Simulation summary

Compound  Space group  Method  Total magnetic moment per atom [μB per atom]
CeSH  P6₃/mmc  hybrid DFT (HSE06)  0.33
FeZnP₂O₇  P1  WC  0.36